First-principles data

crystal	space group	method	energy of mixing ΔE_mix (reference states: AgZnVO4 and AgZnVS4, both in space group I-4) [meV atom⁻¹]
AgZnVSO3	#1	PBEsol+U	-28.53